Simulation summary

SiO2 on Si0.75Ge0.25(001) strained to Si, Si dangling bond (backed by two Si and one Ge, a centre of the Pb family) near the interface, 0.9 Å into the Si0.75Ge0.25 from interface 1, total charge 0, reaction: Si-H → bare Si + H on a nearby anion | HISS + transition-state theory with a kT/h prefactor (remark: one path at one site in one model; the same calculation in HSE06 missed its lab check) | log10 of the ZPE-corrected forward rate constant in s⁻¹ at 125 °C: -15.1 | log10 of the ZPE-corrected forward rate constant in s⁻¹ at 400 °C: -3.4
vitreous LaAlO3, reaction La-O + H2O → La-OH + H-O of one molecule with one La-O bond, attack at La in 8-fold O coordination, breaking a typical 2.5 Å bond to O, which has 1 Al and 3 La nearest neighbors and bond angles of 92°, 98° and 104° with that bond | PBE0-D3(BJ) on r²SCAN+rVV10 geometries (remark: not checked against measurements; a learned potential made the glass; other bonds change too; the search is unsure in glasses with a metal) | initial-state energy (molecule next to the bond) referenced to the free gas and the bare glass: -0.56 eV
an isolated pair of neutral Te atoms, lowest electronic state found, relative to the separate atoms | scalar-relativistic Hartree-Fock (remark: not checked against measurements) | energy relative to the separated atoms at R = 0.35 Å: 9794.1 eV | energy relative to the separated atoms at R = 0.4 Å: 6879.2 eV | energy relative to the separated atoms at R = 0.45 Å: 4984.5 eV | energy relative to the separated atoms at R = 0.5 Å: 3694.9 eV | energy relative to the separated atoms at R = 0.6 Å: 2094.7 eV | energy relative to the separated atoms at R = 0.7 Å: 1244.5 eV
cluster of 2 Ir atoms on Si(100)-(2×1) whose dimers each bear one NH2 group and one H atom, with the NH2 groups confined to one side of the row, lowest-energy motif found, surface reactions not excluded | r²SCAN+rVV10 (remark: an atom lies within the surface; it reacts with the surface, and a lower structure may well be missing) | smallest Ir-Ir separation within the cluster: 2.71 Å | shortest distance to a surface Si atom: 2.21 Å | cluster net spin magnetic moment from Hirshfeld analysis: 0.0 Bohr magnetons | energy to detach the cluster from the support with its shape held frozen (positive if bound): 9.85 eV
CH2F2 bound to hydroxylated monoclinic HfO2(-111), areal OH densities: terminal 2.3/nm², bridging 2.3/nm², non-dissociative adsorption, θ = 0.76 nm⁻² | r²SCAN+rVV10 | minimum F-Hf distance between adsorbate F and surface Hf: 2.37 Å | maximum change in C–F bond length upon adsorption: 0.046 Å | maximum change in C–H bond length upon adsorption: -0.005 Å
In solute atom at a CSL interface of Cu(111) and Ru(0001), one impurity atom per 0.72 nm², near-coincidence match of 13:12 surface cells, in-plane rotation 16.1°, misfit accommodated by straining the ruthenium -2.7% and -2.7% | PBEsol (remark: not checked against measurements; an idealized interface, with no sites tried inside the Ru) | solute segregation energy to the lowest-energy site from a substitutional site in bulk Cu (negative if bound): -0.26 eV
gaseous InMe2(OAc)⁺, doublet, cation of: (acetato)dimethylindium | ωB97X-D3(BJ) | O–In–O interatomic angle: 62 deg
tetragonal (P42/nmc) Hf0.5Zr0.5O2 with Ce on 6.25% of the cation sites, clamped to the polar phase's (001) plane at 0% biaxial strain, in its own lowest orientation, one quasi-random Hf15Zr15Ce2O64 cell | HSE06 on r²SCAN+rVV10 geometries (remark: not checked against measurements) | highest occupied state relative to that of the polar Pca2_1 film (anion alignment): -0.19 eV | conduction-band offset relative to the polar Pca21 film (anion-aligned): 0.06 eV